{"compound": "Ru(0001) with 1 ML of H in fcc sites", "system": "C atom (bonded to 2 H, O and C; one of 3 alike) of intact adsorbed (3-aminopropyl)triethoxysilane, coverage 0.63 per nm²", "method": "PBEsol ΔSCF on r2SCAN+rVV10 geometries", "remark": "its lab check passed, but had no case like this; at best metastable, as a reacted form is lower", "BE(C 1s) relative to the Fermi edge with single-line experimental calibration [eV]": 286.29}
{"compound": "hydroxylated anatase TiO2(001), with 4.7 terminal OH per nm²", "system": "C atom (bonded to 2 H, C and Si) of intact adsorbed Si(nPr)Cl3, coverage 0.78 per nm²", "method": "PBEsol ΔSCF on r2SCAN+rVV10 geometries", "remark": "its lab check passed, but had no case like this; the real surface's full reconstruction is left out", "EB(C 1s) (adsorbate-free surface E_vac = 0, calibrated to one experimental line) [eV]": 289.51}
{"compound": "Ir(111) with a quarter monolayer of O adsorbed at fcc hollows in a (2×2) pattern", "system": "C atom (in C7H9; bonded to 2 H and 2 C) of the adsorbed product of the step Ru(EtCp)2 → Ru(EtCp)* + EtCp*, coverage 0.98 per nm²", "method": "RPBE ΔSCF on r2SCAN+rVV10 geometries", "remark": "its lab check passed, but had no case like this; the product may have lower forms", "BE(C 1s) relative to the Fermi edge with single-line experimental calibration [eV]": 284.65}
{"compound": "clean monoclinic HfO2(-111) slab", "system": "C atom (in C4H10N; bonded to 3 H and C; one of 2 alike) of the adsorbed product of the step SiH2(NEt2)2 → SiH2(NEt2)* + NEt2*, coverage 0.76 per nm²", "method": "HSE06 ΔSCF on r2SCAN+rVV10 geometries", "remark": "its lab check passed, but had no case like this; the product may have lower forms", "EB(C 1s) (adsorbate-free surface E_vac = 0, calibrated to one experimental line) [eV]": 289.46}
{"compound": "clean (10-10) surface of AlN", "system": "C atom (bonded to 3 H and N; one of 2 alike) of intact adsorbed SiH3(NMe2), coverage 1.08 per nm²", "method": "PBEsol ΔSCF on r2SCAN+rVV10 geometries", "remark": "its lab check passed, but had no case like this; at best metastable, as a reacted form is lower", "EB(C 1s) (adsorbate-free surface E_vac = 0, calibrated to one experimental line) [eV]": 290.31}
{"compound": "bare bixbyite Y2O3(111)", "system": "C atom (in C2H5O; bonded to 3 H and C) of reacted EtOH (split into C2H5O (on Y) and H (on O)), coverage 0.52 per nm²", "method": "PBEsol ΔSCF on r2SCAN+rVV10 geometries", "remark": "its lab check passed, but had no case like this; other products may be lower", "EB(C 1s) (adsorbate-free surface E_vac = 0, calibrated to one experimental line) [eV]": 290.15}
{"compound": "hydroxylated monoclinic ZrO2(-111), with 4.5 bridging OH per nm²", "system": "C atom (in C11H19O2; bonded to H and 2 C) of reacted 2,2,6,6-tetramethyl-3,5-heptanedione (enol) (split into C11H19O2 (on Zr) and H (on O)), coverage 0.56 per nm²", "method": "HSE06 ΔSCF on r2SCAN+rVV10 geometries", "remark": "its lab check passed, but had no case like this; other products may be lower", "EB(C 1s) (adsorbate-free surface E_vac = 0, calibrated to one experimental line) [eV]": 288.94}
{"compound": "(101) surface of α-cristobalite SiO2 with a single-silanol density of 4.9 nm⁻²", "system": "C atom (in C8H17FeN2; bonded to 2 N and C) of the adsorbed product of the step O-H* + Fe(iPr-amd)2 → O-Fe(iPr-amd)* + HiPr-amd (iPr-amd = N,N'-diisopropylacetamidinato), coverage 0.61 per nm²", "method": "PBEsol ΔSCF on r2SCAN+rVV10 geometries", "remark": "its lab check passed, but had no case like this; the product may have lower forms; less sure, as electrons probably drifted into a level that the hole pulls down", "EB(C 1s) (adsorbate-free surface E_vac = 0, calibrated to one experimental line) [eV]": 291.86}
{"compound": "bare W(110) slab", "system": "C atom (bonded to 3 H and N; C-N 1.44 Å; one of 4 alike) of intact adsorbed Sn(NMe2)4, coverage 0.88 per nm²", "method": "r2SCAN ΔSCF on r2SCAN+rVV10 geometries", "remark": "its lab check passed, but had no case like this; at best metastable, as a reacted form is lower", "BE(C 1s) relative to the Fermi edge with single-line experimental calibration [eV]": 285.04}
{"compound": "hydroxylated α-Al2O3 (0001) facet with bridge-bonded OH at a surface concentration of 15.3/nm²", "system": "C atom (in a molecule with no bond to the surface; bonded to H and 2 C; one of 5 alike) of intact adsorbed benzaldehyde, coverage 0.73 per nm²", "method": "HSE06 ΔSCF on r2SCAN+rVV10 geometries", "remark": "its lab check passed, but had no case like this; less sure, as electrons probably drifted into a level that the hole pulls down", "EB(C 1s) (adsorbate-free surface E_vac = 0, calibrated to one experimental line) [eV]": 289.71}
{"compound": "clean (100) surface of MgO", "system": "C atom (bonded to 3 H and C; one of 3 alike) of intact adsorbed GaEt3, coverage 0.71 per nm²", "method": "r2SCAN ΔSCF on r2SCAN+rVV10 geometries", "remark": "its lab check passed, but had no case like this", "EB(C 1s) (adsorbate-free surface E_vac = 0, calibrated to one experimental line) [eV]": 289.12}
{"compound": "surface-hydroxylated bixbyite-structured In2O3(111) bearing 3.4 bridge-bonded OH per nm²", "system": "C atom (in C4H10Ga; bonded to 3 H and C; one of 2 alike) of the adsorbed product of the step O-H* + GaEt3 → O-GaEt2* + C2H6, coverage 0.56 per nm²", "method": "r2SCAN ΔSCF on r2SCAN+rVV10 geometries", "remark": "its lab check passed, but had no case like this; the product may have lower forms", "EB(C 1s) (adsorbate-free surface E_vac = 0, calibrated to one experimental line) [eV]": 288.78}
{"compound": "Pt(111) with a quarter monolayer of O adsorbed at fcc hollows in a (2×2) pattern", "system": "C atom (in C9H9O3Ru; bonded to 3 C and Ru; one of 2 alike) of the adsorbed product of the step Ru(dmbd)(CO)3 → C9H9O3Ru* + H* (Ru(dmbd)(CO)3 dissociates at a C-H bond of one of the diene's methyls; dmbd = 2,3-dimethylbutadiene), coverage 0.94 per nm²", "method": "r2SCAN ΔSCF on r2SCAN+rVV10 geometries", "remark": "its lab check passed, but had no case like this; the program warned about the relaxation's electronic state; the product may have lower forms", "BE(C 1s) relative to the Fermi edge with single-line experimental calibration [eV]": 284.05}
{"compound": "clean (0001) surface of β-Si3N4", "system": "C atom (in C10H29N5Ta; bonded to 2 H and N, and to Si of the surface) of reacted Ta(NMe2)5 (split into C8H23N4Ta (on N and Si), H (on N) and C2H6N (on Si)), coverage 0.67 per nm²", "method": "r2SCAN ΔSCF on r2SCAN+rVV10 geometries", "remark": "its lab check passed, but had no case like this; the surface is metastable, as it has a lower form; other products may be lower", "EB(C 1s) (adsorbate-free surface E_vac = 0, calibrated to one experimental line) [eV]": 290.25}
{"compound": "hydroxylated hexagonal La2O3(0001) (10.0 OH/nm²)", "system": "C atom (in C6H16N2Zr; bonded to 3 H and C; one of 2 alike) of the adsorbed product of the step O-H* + O-Zr(NEtMe)3* → (O)2Zr(NEtMe)2* + HNEtMe (earlier: Zr(NEtMe)4 binds at O-H and loses NEtMe as HNEtMe), coverage 0.83 per nm²", "method": "r2SCAN ΔSCF on r2SCAN+rVV10 geometries", "remark": "its lab check passed, but had no case like this; one of several forms of this termination; the surface is metastable, as it has a lower form; the product may have lower forms; a little less sure, as it converged slowly", "EB(C 1s) (adsorbate-free surface E_vac = 0, calibrated to one experimental line) [eV]": 288.56}
{"compound": "bare Ta(110) slab", "system": "C atom (in C10H8Mg; bonded to H and 2 C, and to Ta of the surface; one of 2 alike) of reacted MgCp2 (split into C10H8Mg (on Ta) and 2 × H (on Ta)), coverage 0.81 per nm²", "method": "r2SCAN ΔSCF on r2SCAN+rVV10 geometries", "remark": "its lab check passed, but had no case like this; other products may be lower", "BE(C 1s) relative to the Fermi edge with single-line experimental calibration [eV]": 283.88}